Computed values

When GaAs0.6875Sb0.3125/In0.1875Al0.3125Ga0.5As on In0.25Al0.75As(001) is calculated with HSE06 with spin–orbit coupling, the band offset CBM(In0.1875Al0.3125Ga0.5As) − CBM(GaAs0.6875Sb0.3125) is 0.0857 eV, the band offset VBM(GaAs0.6875Sb0.3125) − VBM(In0.1875Al0.3125Ga0.5As) is 0.496 eV, the calculated band gap of GaAs0.6875Sb0.3125 is 0.834 eV and the calculated band gap of In0.1875Al0.3125Ga0.5As is 1.42 eV.

When the junction between InGaAs (In fraction 0.375) and AlGaAs (Al fraction 0.4375), coherently strained to (001)-oriented GaAs is calculated with HSE06 with spin–orbit coupling, the band offset CBM(Al0.4375Ga0.5625As) − CBM(In0.375Ga0.625As) is 0.692 eV, the band offset VBM(In0.375Ga0.625As) − VBM(Al0.4375Ga0.5625As) is 0.401 eV, the calculated band gap of In0.375Ga0.625As is 0.823 eV and the calculated band gap of Al0.4375Ga0.5625As is 1.92 eV.